orthorhombic perovskite-structured LaScO3(001) with a W(110) overlayer; r2SCAN+rVV10 with HSE06 band edges; electron barrier: 1.77 eV
NbP(101) on top of ZnIn2Se4(100); r2SCAN+rVV10 with HSE06 band edges (remark: this method failed a lab check: a barrier's change between two metals on one substrate); electron barrier: 0.620 eV; hole barrier: 1.20 eV